{"compound": "amorphous multicomponent oxide with In, Ga and Zn cations in a mole ratio of 2:1:1", "system": "mean spectrum of 8 random O atoms, pristine, quenched model 4, 1 eV broadening, energies calibrated against the measured ZnO peak", "method": "r2SCAN with half a core hole", "remark": "such values missed their lab check; a learned potential made the glass", "O K-edge absorption onset at a cross section of 0.25 Mb [eV]": 531.52, "center of gravity of the O K-edge absorption from 528 to 548 eV [eV]": 538.65, "energy of the 1st of 3 peaks in the oxygen K-edge X-ray absorption spectrum [eV]": 533.3, "O K-edge NEXAFS peak energy (2nd peak out of 3) [eV]": 535.4, "O K-edge absorption peak energy (3rd of 3 peaks) [eV]": 539.8}
{"compound": "amorphous In-Ga-Zn oxide (In:Ga:Zn = 1:2:1)", "system": "O atom (neighbours Ga at 1.89 Å (which has 4 O), Zn at 1.97 Å (4 O), Zn at 2.06 Å (4 O), In at 2.15 Å (5 O)), defect-free, quenched sample 2, 1 eV broadening, energy scale calibrated to ZnO's measured peak", "method": "r2SCAN with a full core hole", "remark": "such values missed their lab check; a learned potential made the glass", "O K-edge absorption onset at a cross section of 0.25 Mb [eV]": 532.45, "center of gravity of the O K-edge absorption from 528 to 548 eV [eV]": 538.48, "energy of the 1st of 2 peaks in the oxygen K-edge X-ray absorption spectrum [eV]": 534.4, "O K-edge NEXAFS peak energy (2nd peak out of 2) [eV]": 537.8}
{"compound": "In-Zn-O in the amorphous phase (In:Zn at. ratio 1:3)", "system": "mean spectrum of 8 random O atoms, pristine, quenched model 2, 1 eV broadening, energies calibrated against the measured ZnO peak", "method": "r2SCAN with a full core hole", "remark": "such values missed their lab check; a learned potential made the glass", "O K-edge absorption onset at a cross section of 0.25 Mb [eV]": 531.71, "center of gravity of the O K-edge absorption from 528 to 548 eV [eV]": 538.51, "energy of the 1st of 2 peaks in the oxygen K-edge X-ray absorption spectrum [eV]": 534.5, "O K-edge NEXAFS peak energy (2nd peak out of 2) [eV]": 537.6}
{"compound": "low-density non-crystalline InGaZnO4 (mass density 5.53 g/cm³)", "system": "O atom (of a hydroxyl; neighbours Zn at 2.12 Å (which has 4 O), In at 2.17 Å (5 O), In at 2.21 Å (6 O); H at 0.986 Å; 0.99 Å from the defect) at interstitial H (charge +1; as a hydroxyl; nearest metals In at 2.5 Å, Zn at 2.6 Å, In at 2.6 Å, Zn at 2.7 Å and Ga at 2.9 Å), broadening = 1 eV, energy calibrated to expt. ZnO peak", "method": "r2SCAN with half a core hole", "remark": "such values missed their lab check; a learned potential made the glass; includes a lasting rearrangement of the glass", "O K-edge absorption onset at a cross section of 0.25 Mb [eV]": 533.33, "center of gravity of the O K-edge absorption from 528 to 548 eV [eV]": 539.97, "oxygen K-shell absorption peak energy Ep (only peak) [eV]": 540.5}
{"compound": "amorphous In-Ga-Zn oxide (In:Ga:Zn = 5:1:6)", "system": "O atom (neighbours Zn at 2.01 Å (which has 4 O), In at 2.14 Å (5 O), In at 2.23 Å (5 O), In at 2.32 Å (6 O)), defect-free, quenched sample 4, 1 eV broadening, energy scale calibrated to ZnO's measured peak", "method": "r2SCAN with a full core hole", "remark": "such values missed their lab check; a learned potential made the glass", "O K-edge absorption onset at a cross section of 0.25 Mb [eV]": 531.41, "center of gravity of the O K-edge absorption from 528 to 548 eV [eV]": 538.09, "energy of the 1st of 2 peaks in the oxygen K-edge X-ray absorption spectrum [eV]": 533.5, "O K-edge NEXAFS peak energy (2nd peak out of 2) [eV]": 538.0}
{"compound": "amorphous In-Ga-Zn oxide (In:Ga:Zn = 1:1:2)", "system": "O atom (neighbours Zn at 1.99 Å (which has 4 O), In at 2.07 Å (5 O), In at 2.13 Å (6 O), Ga at 2.25 Å (5 O)), defect-free, quenched sample 3, 1 eV broadening, energy scale calibrated to ZnO's measured peak", "method": "LAK with a full core hole on r2SCAN geometries", "remark": "such values missed their lab check; a learned potential made the glass", "O K-edge absorption onset at a cross section of 0.25 Mb [eV]": 531.74, "center of gravity of the O K-edge absorption from 528 to 548 eV [eV]": 538.50, "energy of the 1st of 2 peaks in the oxygen K-edge X-ray absorption spectrum [eV]": 533.5, "O K-edge NEXAFS peak energy (2nd peak out of 2) [eV]": 540.0}
{"compound": "amorphous multicomponent oxide with In, Ga and Zn cations in a mole ratio of 4:1:1", "system": "O atom (neighbours Zn at 2.08 Å (which has 4 O), In at 2.09 Å (6 O), In at 2.11 Å (5 O), In at 2.21 Å (6 O)), pristine, quenched model 3, 1 eV broadening, energies calibrated against the measured ZnO peak", "method": "r2SCAN with a full core hole", "remark": "such values missed their lab check; a learned potential made the glass", "O K-edge absorption onset at a cross section of 0.25 Mb [eV]": 531.94, "center of gravity of the O K-edge absorption from 528 to 548 eV [eV]": 538.43, "energy of the 1st of 2 peaks in the oxygen K-edge X-ray absorption spectrum [eV]": 533.5, "O K-edge NEXAFS peak energy (2nd peak out of 2) [eV]": 539.4}
{"compound": "amorphous Ga2O3", "system": "O atom (neighbours Ga at 1.84 Å (which has 4 O), Ga at 1.89 Å (4 O), Ga at 2.01 Å (6 O)), defect-free, quenched sample 3, 1 eV broadening, energy scale calibrated to ZnO's measured peak", "method": "r2SCAN with half a core hole", "remark": "such values missed their lab check; a learned potential made the glass", "O K-edge absorption onset at a cross section of 0.25 Mb [eV]": 532.80, "center of gravity of the O K-edge absorption from 528 to 548 eV [eV]": 539.43, "energy of the 1st of 4 peaks in the oxygen K-edge X-ray absorption spectrum [eV]": 535.1, "O K-edge NEXAFS peak energy (2nd peak out of 4) [eV]": 536.8, "O K-edge absorption peak energy (3rd of 4 peaks) [eV]": 539.1, "location of the 4th of 4 maxima in the O K-edge absorption cross-section [eV]": 544.8}
{"compound": "amorphous multicomponent oxide with In, Ga and Zn cations in a mole ratio of 2:2:1", "system": "O atom (of a hydroxyl; neighbours Ga at 1.83 Å (which has 4 O), In at 2.16 Å (6 O); H at 1.004 Å; 1.0 Å from the defect) at interstitial H (charge +1; as a hydroxyl; nearest metals Ga at 2.3 Å, Ga at 2.5 Å, Ga at 2.6 Å, In at 2.7 Å and In at 3.5 Å), broadening = 1 eV, energy calibrated to expt. ZnO peak", "method": "r2SCAN with a full core hole", "remark": "such values missed their lab check; a learned potential made the glass; includes a lasting rearrangement of the glass", "O K-edge absorption onset at a cross section of 0.25 Mb [eV]": 533.54, "center of gravity of the O K-edge absorption from 528 to 548 eV [eV]": 539.52, "energy of the 1st of 3 peaks in the oxygen K-edge X-ray absorption spectrum [eV]": 535.3, "O K-edge NEXAFS peak energy (2nd peak out of 3) [eV]": 538.5, "O K-edge absorption peak energy (3rd of 3 peaks) [eV]": 544.7}
{"compound": "amorphous multicomponent oxide with In, Ga and Zn cations in a mole ratio of 10:1:1", "system": "O atom (neighbours In at 2.16 Å (which has 6 O), In at 2.19 Å (5 O), In at 2.21 Å (5 O), In at 2.41 Å (6 O); 1.77 Å from the defect) at an O vacancy (charge +2; the missing O was bonded to 3 In; nearest metals In at 1.7 Å, In at 2.3 Å, In at 2.4 Å, In at 3.1 Å and In at 3.3 Å), broadening = 1 eV, energy calibrated to expt. ZnO peak", "method": "LAK with a full core hole on r2SCAN geometries", "remark": "such values missed their lab check; a learned potential made the glass; includes a lasting rearrangement of the glass", "O K-edge absorption onset at a cross section of 0.25 Mb [eV]": 531.26, "center of gravity of the O K-edge absorption from 528 to 548 eV [eV]": 537.95, "energy of the 1st of 3 peaks in the oxygen K-edge X-ray absorption spectrum [eV]": 532.9, "O K-edge NEXAFS peak energy (2nd peak out of 3) [eV]": 536.0, "O K-edge absorption peak energy (3rd of 3 peaks) [eV]": 538.4}
{"compound": "In-Ga-O in the amorphous phase (In:Ga at. ratio 3:1)", "system": "O atom (neighbours Ga at 2.00 Å (which has 5 O), In at 2.09 Å (5 O), In at 2.14 Å (6 O), In at 2.18 Å (5 O)), pristine, quenched model 1, 1 eV broadening, energies calibrated against the measured ZnO peak", "method": "LAK with a full core hole on r2SCAN geometries", "remark": "such values missed their lab check; a learned potential made the glass", "O K-edge absorption onset at a cross section of 0.25 Mb [eV]": 531.74, "center of gravity of the O K-edge absorption from 528 to 548 eV [eV]": 538.76, "energy of the 1st of 3 peaks in the oxygen K-edge X-ray absorption spectrum [eV]": 533.4, "O K-edge NEXAFS peak energy (2nd peak out of 3) [eV]": 537.8, "O K-edge absorption peak energy (3rd of 3 peaks) [eV]": 541.1}
{"compound": "amorphous multicomponent oxide with In, Ga and Zn cations in a mole ratio of 1:1:4", "system": "O atom (neighbours Zn at 1.95 Å (which has 4 O), In at 2.09 Å (5 O), In at 2.15 Å (6 O), Zn at 2.31 Å (5 O)), pristine, quenched model 1, 1 eV broadening, energies calibrated against the measured ZnO peak", "method": "r2SCAN with half a core hole", "remark": "such values missed their lab check; a learned potential made the glass", "O K-edge absorption onset at a cross section of 0.25 Mb [eV]": 531.64, "center of gravity of the O K-edge absorption from 528 to 548 eV [eV]": 538.37, "energy of the 1st of 4 peaks in the oxygen K-edge X-ray absorption spectrum [eV]": 533.9, "O K-edge NEXAFS peak energy (2nd peak out of 4) [eV]": 537.0, "O K-edge absorption peak energy (3rd of 4 peaks) [eV]": 543.4, "location of the 4th of 4 maxima in the O K-edge absorption cross-section [eV]": 546.6}
{"compound": "amorphous In2O3", "system": "O atom (neighbours In at 2.10 Å (which has 5 O), In at 2.10 Å (5 O), In at 2.10 Å (5 O); 3.16 Å from the defect) at an O vacancy (charge +2; the missing O was bonded to 3 In; nearest metals In at 2.1 Å, In at 2.1 Å, In at 2.3 Å, In at 3.5 Å and In at 3.6 Å), broadening = 1 eV, energy calibrated to expt. ZnO peak", "method": "LAK with a full core hole on r2SCAN geometries", "remark": "such values missed their lab check; a learned potential made the glass; includes a lasting rearrangement of the glass", "O K-edge absorption onset at a cross section of 0.25 Mb [eV]": 531.19, "center of gravity of the O K-edge absorption from 528 to 548 eV [eV]": 537.99, "energy of the 1st of 3 peaks in the oxygen K-edge X-ray absorption spectrum [eV]": 532.6, "O K-edge NEXAFS peak energy (2nd peak out of 3) [eV]": 536.9, "O K-edge absorption peak energy (3rd of 3 peaks) [eV]": 543.4}
{"compound": "In-Zn-O in the amorphous phase (In:Zn at. ratio 1:1)", "system": "O atom (neighbours In at 2.11 Å (which has 5 O), In at 2.18 Å (5 O), In at 2.28 Å (5 O), In at 2.46 Å (6 O)), pristine, quenched model 3, 1 eV broadening, energies calibrated against the measured ZnO peak", "method": "LAK with a full core hole on r2SCAN geometries", "remark": "such values missed their lab check; a learned potential made the glass", "O K-edge absorption onset at a cross section of 0.25 Mb [eV]": 531.51, "center of gravity of the O K-edge absorption from 528 to 548 eV [eV]": 537.65, "energy of the 1st of 2 peaks in the oxygen K-edge X-ray absorption spectrum [eV]": 533.4, "O K-edge NEXAFS peak energy (2nd peak out of 2) [eV]": 544.9}
{"compound": "amorphous multicomponent oxide with In, Ga and Zn cations in a mole ratio of 4:2:3", "system": "O atom (neighbours Zn at 1.87 Å (which has 4 O), In at 2.06 Å (5 O), In at 2.08 Å (6 O)), pristine, quenched model 2, 1 eV broadening, energies calibrated against the measured ZnO peak", "method": "LAK with a full core hole on r2SCAN geometries", "remark": "such values missed their lab check; a learned potential made the glass", "O K-edge absorption onset at a cross section of 0.25 Mb [eV]": 531.18, "center of gravity of the O K-edge absorption from 528 to 548 eV [eV]": 538.46, "energy of the 1st of 3 peaks in the oxygen K-edge X-ray absorption spectrum [eV]": 533.6, "O K-edge NEXAFS peak energy (2nd peak out of 3) [eV]": 537.4, "O K-edge absorption peak energy (3rd of 3 peaks) [eV]": 544.5}
{"compound": "amorphous multicomponent oxide with In, Ga and Zn cations in a mole ratio of 2:1:2", "system": "O atom (neighbours Ga at 1.86 Å (which has 4 O), Zn at 1.88 Å (4 O), In at 2.10 Å (5 O)), pristine, quenched model 2, 1 eV broadening, energies calibrated against the measured ZnO peak", "method": "r2SCAN with a full core hole", "remark": "such values missed their lab check; a learned potential made the glass", "O K-edge absorption onset at a cross section of 0.25 Mb [eV]": 532.41, "center of gravity of the O K-edge absorption from 528 to 548 eV [eV]": 538.60, "energy of the 1st of 3 peaks in the oxygen K-edge X-ray absorption spectrum [eV]": 535.2, "O K-edge NEXAFS peak energy (2nd peak out of 3) [eV]": 537.1, "O K-edge absorption peak energy (3rd of 3 peaks) [eV]": 547.4}
{"compound": "amorphous In-Ga-Zn oxide (In:Ga:Zn = 5:1:3)", "system": "O atom (neighbours In at 2.08 Å (which has 5 O), In at 2.16 Å (6 O), In at 2.19 Å (5 O), In at 2.33 Å (6 O); 2.54 Å from the defect) at an O vacancy (charge 0; the missing O was bonded to 3 In and 1 Zn; nearest metals Zn at 1.6 Å, In at 2.0 Å, In at 2.2 Å, In at 2.4 Å and In at 3.6 Å), 1 eV broadening, energy scale calibrated to ZnO's measured peak", "method": "r2SCAN with a full core hole", "remark": "such values missed their lab check; a learned potential made the glass; it may ionize in a larger cell", "O K-edge absorption onset at a cross section of 0.25 Mb [eV]": 531.27, "center of gravity of the O K-edge absorption from 528 to 548 eV [eV]": 538.44, "energy of the 1st of 3 peaks in the oxygen K-edge X-ray absorption spectrum [eV]": 532.5, "O K-edge NEXAFS peak energy (2nd peak out of 3) [eV]": 538.4, "O K-edge absorption peak energy (3rd of 3 peaks) [eV]": 541.9}
{"compound": "amorphous In-Ga-Zn oxide (In:Ga:Zn = 3:1:2)", "system": "O atom (neighbours In at 2.05 Å (which has 5 O), In at 2.08 Å (5 O), In at 2.31 Å (6 O), In at 2.56 Å (6 O)), defect-free, quenched sample 3, 1 eV broadening, energy scale calibrated to ZnO's measured peak", "method": "r2SCAN with a full core hole", "remark": "such values missed their lab check; a learned potential made the glass", "O K-edge absorption onset at a cross section of 0.25 Mb [eV]": 531.49, "center of gravity of the O K-edge absorption from 528 to 548 eV [eV]": 538.23, "energy of the 1st of 3 peaks in the oxygen K-edge X-ray absorption spectrum [eV]": 533.1, "O K-edge NEXAFS peak energy (2nd peak out of 3) [eV]": 537.0, "O K-edge absorption peak energy (3rd of 3 peaks) [eV]": 545.2}
{"compound": "amorphous multicomponent oxide with In, Ga and Zn cations in a mole ratio of 1:3:6", "system": "O atom (neighbours Zn at 1.83 Å (which has 3 O), Zn at 1.90 Å (4 O), Zn at 1.96 Å (4 O)), pristine, quenched model 1, 1 eV broadening, energies calibrated against the measured ZnO peak", "method": "r2SCAN with half a core hole", "remark": "such values missed their lab check; a learned potential made the glass", "O K-edge absorption onset at a cross section of 0.25 Mb [eV]": 531.59, "center of gravity of the O K-edge absorption from 528 to 548 eV [eV]": 538.73, "energy of the 1st of 3 peaks in the oxygen K-edge X-ray absorption spectrum [eV]": 533.8, "O K-edge NEXAFS peak energy (2nd peak out of 3) [eV]": 537.4, "O K-edge absorption peak energy (3rd of 3 peaks) [eV]": 543.6}
{"compound": "amorphous multicomponent oxide with In, Ga and Zn cations in a mole ratio of 3:1:1", "system": "O atom (neighbours Zn at 1.92 Å (which has 4 O), Zn at 1.94 Å (4 O), Zn at 1.96 Å (4 O), In at 2.17 Å (6 O); 2.98 Å from the defect) at an O vacancy (charge 0; the missing O was bonded to 2 In and 2 Zn; nearest metals In at 1.7 Å, Zn at 2.1 Å, In at 2.2 Å, Zn at 2.6 Å and Ga at 3.2 Å), broadening = 1 eV, energy calibrated to expt. ZnO peak", "method": "r2SCAN with a full core hole", "remark": "such values missed their lab check; a learned potential made the glass", "O K-edge absorption onset at a cross section of 0.25 Mb [eV]": 532.30, "center of gravity of the O K-edge absorption from 528 to 548 eV [eV]": 538.67, "energy of the 1st of 2 peaks in the oxygen K-edge X-ray absorption spectrum [eV]": 535.4, "O K-edge NEXAFS peak energy (2nd peak out of 2) [eV]": 544.2}
{"compound": "amorphous In-Ga oxide (In:Ga = 1:1)", "system": "O atom (of a hydroxyl; neighbours In at 2.13 Å (which has 6 O), In at 2.13 Å (5 O); H at 0.982 Å; 0.98 Å from the defect) at interstitial H (charge +1; as a hydroxyl; nearest metals Ga at 2.4 Å, In at 2.7 Å, In at 2.8 Å, Ga at 3.1 Å and Ga at 3.3 Å), 1 eV broadening, energy scale calibrated to ZnO's measured peak", "method": "r2SCAN with a full core hole", "remark": "such values missed their lab check; a learned potential made the glass", "O K-edge absorption onset at a cross section of 0.25 Mb [eV]": 533.22, "center of gravity of the O K-edge absorption from 528 to 548 eV [eV]": 539.31, "energy of the 1st of 2 peaks in the oxygen K-edge X-ray absorption spectrum [eV]": 537.5, "O K-edge NEXAFS peak energy (2nd peak out of 2) [eV]": 539.4}